chalcopyrite MgSiN₂, under an applied pressure of 7.5 GPa by PBE -> volume change -3.944 %
TiWO5 [I4mm], at 12 GPa by r2SCAN -> volume change -8.488 %